adsorbed N2 on Mo(110) with preadsorbed (CH3)3CN at 2.9 per nm², 1.75 nm² of surface per periodic cell / rev-vdW-DF2 / shortest adsorbate-to-substrate N–Mo bond distance 2.03 Å / nitrogen–nitrogen bond length in the adsorbate 1.32 Å